First-principles data

Calculations on (Ca, Hf) co-doped layered hexagonal AlN with 16.7% Ca and 16.7% Hf on the cation sites, layers held flat (in-plane lattice fixed to that of wurtzite (0001) at 0% biaxial strain, one Al₃₂Ca₈Hf₈N₄₈ special quasirandom structure) with r²SCAN (remark: not checked against measurements) yield a lattice parameter a of 3.302 Å and a lattice parameter c of 4.674 Å.